When RbPaN$_2$ in R$\bar{3}$m, #166 is calculated with r2SCAN with spin–orbit coupling, the band gap E$_g$ including spin-orbit coupling (r2SCAN) is 1.69 eV.
When MgCoCr$_4$O$_8$ in F$\bar{4}$3m, #216 is calculated with r2SCAN+U, the m*$_{DOS}$ (electrons) is 2.5 m0, the conduction band effective density of states N$_c$ at 300 K is 1e+20 per cm³, the ΔE to next CB (same spin) is 0.12 eV, the m$_h$ is 8.4 m0, the m*$_{DOS}$,h is 6.5 m0 and the effective valence band density of states (300 K) is 4.2e+20 per cm³.
We ran DFT (r2SCAN) on Pt$_5$ZnP in P4/mmm, #123 and found that its reflectance at a wavelength of 450 nm is 64 %, its reflectance at a wavelength of 550 nm is 63 %, its reflectance at a wavelength of 633 nm is 61 % and its reflectance at a wavelength of 650 nm is 61 %.
When the Mössbauer signal from 121Sb nuclei in Cs$_2$BiSb$_2$ in Fmmm, #69 is calculated with r2SCAN+rVV10, the Sb Mössbauer shift δ (w.r.t. InSb) is -1.03 mm/s, the eQV_zz(Sb) is 12.41 mm/s, the EFG V$_{zz}$ (Sb) is -28.3 ×10²¹ V/m² and the asymmetry parameter η of the Sb EFG tensor is 0.49.
We ran DFT (r2SCAN) on YMg$_{14}$Cu in P$\bar{6}$m2, #187 and found that its bulk resistivity times mean free path along the axis where the product is largest is 40.8 ×10⁻¹⁶ Ω m².
We ran DFT (r2SCAN) on Pd$_3$PtSb in C2/m, #12 and found that its ⟨ε$_2$^inter⟩ (800–2500 nm) is 44.
We ran DFT (r2SCAN) on SrAgGa2 in Cmcm and found that its ⟨q$_{Bader}$⟩(Sr) is 1.35 e, its ⟨q$_{Bader}$⟩(Ag) is -0.61 e and its ⟨q$_{Bader}$⟩(Ga) is -0.37 e.
We ran hybrid DFT (HSE06) on NaCa$_2$EuF$_8$ in I4/mmm, #139 and found that its calculated bandgap is 5.32 eV.
When PN4H8Cl in Pbcn is calculated with hybrid DFT (HSE06), the calculated smallest direct gap is 6.51 eV and the calculated electronic band gap E$_g$ with SOC included is 6.50 eV.
We ran r2SCAN+rVV10 on InTiTe$_2$ in P$\bar{3}$m1, #164 and found that its Drude plasma energy ħΩ_p is 2.59 eV, its rms electron group velocity at E$_F$ is 4.44 ×10⁵ m/s, its bulk resistivity × electron mean free path is 36.8 ×10⁻¹⁶ Ω m², its minimum plasma energy ħω_p is 2.44 eV, its maximum plasma frequency is 2.86 eV and its electrical resistivity times electron mean free path (ρ·λ) for transport along the best axis is 34.4 ×10⁻¹⁶ Ω m².
When CaY$_5$N$_6$ in C2/m, #12 is calculated with DFT (r2SCAN), the V/N is 14.8 Å3/atom.
We ran DFT (r2SCAN) on Th$_2$CuSi$_3$ in P$\bar{6}$m2, #187 and found that its reflectance at a wavelength of 450 nm is 58 %, its reflectance at a wavelength of 550 nm is 56 %, its reflectance at a wavelength of 633 nm is 57 % and its reflectance at a wavelength of 650 nm is 57 %.